| Compound | Case | Method | Remark | Isotropic component of the aluminum-27 hyperfine interaction [MHz] | ²⁷Al anisotropic hyperfine constant b (A∥ = a + 2b) [MHz] |
|---|---|---|---|---|---|
| AlN (aluminum nitride) | complex of the H interstitial and a C dopant on a N site, charge -1, spin 1/2, about Cs symmetry, nucleus: Al with 4 N at 1.90 to 1.93 Å and 1 H at 2.10 Å, 2.1 Å from the atom with the most spin, mean of 2 alike | r²SCAN on HSE06 geometries | this charge is never the stable one; the isotropic part lacks core polarization | -11.8 | 3.25 |
| corundum (aluminum oxide) | complex of the H interstitial and a Ge dopant on an Al site, charge +1, spin 1/2, about C1 symmetry, nucleus: Al with 6 O at 1.83 to 1.99 Å, 3.45 Å from the atom with the most spin | PBEsol on HSE06 geometries | this charge is never the stable one; the isotropic part lacks core polarization | 14.9 | 1.37 |